Calculated properties

r2SCAN+rVV10 run on a-SiO₂ (4.1 OH/nm²), surface O atom (bonded to Si, and to Zn of the adsorbate; 0.5 Å below the adsorbate-free surface's top heavy atom; one of 2 alike) beside the adsorbed product of the step O-H* + O-ZnMe* → (O)2Zn* + CH4 (earlier: ZnMe2 binds at O-H and loses Me as CH4), adsorbate coverage of 0.69 per nm² (remark: one small patch, and a learned potential made the glass; the surface is metastable, as it has a lower form; the product may have lower forms) finished: r(O-Si) = 1.59 Å, O–Zn(ads) bond length = 1.80 Å